First-principles data

When Al(C2H5)Cl2(ads) on NiAl(100) with Al termination is calculated with rev-vdW-DF2 (remark: this method missed its lab check), the adsorption energy ΔE_ads (exothermic negative) is -2.62 eV and the energy of formation from Al(s), CH4(g), HCl(g) and H2(g) is -3.37 eV.
We ran RPBE//rev-vdW-DF2 on CH2CCH2 adsorbed on Ni-terminated δ-Ni2Si(100) (axes b < a < c) precovered with 8.6 SiCl per nm² (1.05 nm² cell) (remark: the same calculation in rev-vdW-DF2 missed its lab check on clean surfaces; the layer has a lower arrangement that the search missed) and found that its adsorption energy ΔE_ads (exothermic negative) is 0.12 eV.
When InMe3 adsorbed on α-cristobalite SiO2(101) with 4.9 Cl per nm² (coverage 0.61 per nm², intact) is calculated with r2SCAN+rVV10 (remark: not checked against measurements), the adsorbate binding energy Eb (more negative = stronger binding) is -0.46 eV.
When CO2 adsorbed on the Si-terminated HfSi(210) surface (b < c < a) is calculated with optB88-vdW//rev-vdW-DF2 (remark: the same calculation in rev-vdW-DF2 missed its lab check), the adsorption energy ΔE_ads (exothermic negative) is -1.41 eV and the formation energy E_f with respect to gaseous H2O, CH4 and H2 is 0.47 eV.
We ran RPBE//rev-vdW-DF2 on SiHCl3 adsorbed on Si-terminated MnP-type RhSi(011) (axes b < a < c) precovered with 10.1 F per nm² (1.58 nm² cell) (remark: the same calculation in rev-vdW-DF2 missed its lab check on clean surfaces; the surface itself rearranges; the layer rearranges into a lower form than its reference; may include a further rebuilding of the surface) and found that its adsorption energy ΔE_ads (exothermic negative) is 0.65 eV.
When MoCl5 adsorbed on hydroxylated bixbyite In2O3(111), with 3.4 bridging OH per nm² (coverage 0.56 per nm², intact) is calculated with HSE06-D3//r2SCAN+rVV10 (remark: not checked against measurements; partly dissociated, with a bond stretched by over 18%; at best metastable, as a reacted form is lower in r2SCAN+rVV10; a bond of the surface opens), the adsorbate binding energy Eb (more negative = stronger binding) is -4.02 eV.
We ran rev-vdW-DF2 on Sn(NMe2)4 adsorbed on bare θ-TaN(0001), ending in Ta (molecular adsorbate, areal density 1.12 nm⁻²) (remark: the same calculation in r2SCAN+rVV10 missed its lab check; the surface is metastable, as it has a lower form; at best metastable, as a reacted form is lower in r2SCAN+rVV10) and found that its adsorbate binding energy Eb (more negative = stronger binding) is -1.04 eV.
When N2O adsorbed on fluorinated rutile SnO2(110), with 4.7 terminal F and 4.7 bridging F per nm² (coverage 0.78 per nm², intact) is calculated with r2SCAN+rVV10 (remark: not checked against measurements; depends on the slab's thickness), the adsorbate binding energy Eb (more negative = stronger binding) is -0.30 eV.
We ran optB88-vdW//rev-vdW-DF2 on NH3 adsorbed on Ru(10-15) precovered with 2.4 Me-amd per nm² (1.69 nm² cell, Me-amd: N,N'-dimethylacetamidinate) (remark: the same calculation in rev-vdW-DF2 missed its lab check on clean surfaces) and found that its adsorption energy ΔE_ads (exothermic negative) is -0.95 eV.
When Al(Me-amd)I2 adsorbed on Al/Cu-terminated η2-CuAl(001) (axes b < c < a) (Me-amd: N,N'-dimethylacetamidinate) is calculated with r2SCAN+rVV10//rev-vdW-DF2 (remark: the same calculation in rev-vdW-DF2 missed its lab check), the adsorption energy ΔE_ads (exothermic negative) is -2.75 eV and the E_form (ref. Al(s), CH4(g), NH3(g), HI(g), H2(g)) is -1.13 eV.
When SiHCl3 on the CH2CHCH2-modified CoSi2(111) slab (silicon termination, initial CH2CHCH2 surface density 6.3 per nm²) (slab area 1.12 × 10⁻¹⁴ cm² per cell) is calculated with optB88-vdW//rev-vdW-DF2 (remark: the same calculation in rev-vdW-DF2 missed its lab check on clean surfaces; the surface itself rearranges; the search may have missed a lower arrangement of the layer), the adsorption energy ΔE_ads (exothermic negative) is -0.59 eV and the ΔΔE_ads vs. clean surface (positive = weaker binding) is -0.09 eV.
We ran ωB97M-V//r2SCAN+rVV10 on Ru(acac)3 adsorbed on amorphous HfO2 with 6.7 OH per nm² (coverage 0.42 per nm², intact) (remark: not checked against measurements; partly dissociated, with a bond stretched by over 18%; one small patch, and a learned potential made the glass) and found that its adsorbate binding energy Eb (more negative = stronger binding) is -1.94 eV.
When Zr(NMe2)4 adsorbed on a free monolayer of h-BN (molecular adsorbate, areal density 0.74 nm⁻²) is calculated with r2SCAN+rVV10 (remark: not checked against measurements), the adsorbate binding energy Eb (more negative = stronger binding) is -0.70 eV.
When Al(Me-amd)(CH3)2 adsorbed on Al/Cu-terminated θ-CuAl2(101) (Me-amd: N,N'-dimethylacetamidinate) is calculated with optB88-vdW//rev-vdW-DF2 (remark: the same calculation in rev-vdW-DF2 missed its lab check), the adsorption energy ΔE_ads (exothermic negative) is -1.47 eV and the energy of formation from Al(s), CH4(g), NH3(g) and H2(g) is 2.82 eV.
We ran RPBE-D3//r2SCAN+rVV10 on HCOOH on a fluorinated bixbyite Y2O3(111) slab with 3.1 F in bridging sites per nm² (molecular adsorbate, areal density 0.52 nm⁻²) (remark: not checked against measurements; at best metastable, as a reacted form is lower in r2SCAN+rVV10) and found that its adsorbate binding energy Eb (more negative = stronger binding) is -0.76 eV.
We ran RPBE//rev-vdW-DF2 on ZnCl2 on the (110) surface of tungsten (remark: the same calculation in rev-vdW-DF2 missed its lab check; some starts fell apart, so it may be short-lived) and found that its adsorption energy ΔE_ads (exothermic negative) is -1.20 eV and its E_f [reference phases: Zn(s), HCl(g), H2(g)] is -2.26 eV.